hexagonal ordered In<sub>0.5</sub>Sc<sub>0.5</sub>N [P-6m2, hexagonal] was studied in DFT-LDA (remark: doubtful: it includes the strain energy of another functional's geometry), where its ΔE relative to the P-3m1 ordered structure (50% unlike pairs) equals 37.47 meV per atom.
Within GGA-PBEsol, InSnCu2 [P-6m2] (remark: doubtful) is found to have a ΔE relative to the P-3m1 ordered structure (50% unlike pairs) of -5.494 meV per atom.